First-principles data

At the r2SCAN meta-GGA level, the (112) surface of Pt2ErSi2 (P4/nmm) (terminated by PtSi over Er2Pt2Si2) shows a surface energy σ of 1.29 J m-2.

According to r2SCAN meta-GGA, the (100) surface of MnScAsO (P4/nmm) (terminated by MnScAsO over MnScAsO) has a surface energy σ of 1.10 J m-2.

According to r²SCAN+rVV10, the (100) surface of lead polonide (Fm-3m) (terminated by PbPo over PbPo) has a surface energy σ of 0.32 J m-2.

According to r2SCAN meta-GGA, the (001) surface of MgLaGe (P4/nmm) (terminated by La over Ge) has a surface energy σ of 0.83 J m-2.